First-principles data

rev-vdW-DF2//r2SCAN+rVV10 run on oxygen atom adsorbed on the clean (110) facet of GaAs, adsorbate density 0.74 nm^-2 (remark: the same calculation in r2SCAN+rVV10 missed its lab check; a bond of the surface opens) finished: adsorption energy (negative if bound) = -4.62 eV, adsorption energy with respect to 1/2 O₂(g) = -1.54 eV
r2SCAN run on HfN (space group #225), vacancy-mediated silicon diffusion, substituting for Hf, as a complex with a vacant Hf site (remark: not checked against measurements) finished: solute–vacancy binding enthalpy at 0 K (positive when the pair is bound) = 0.37 eV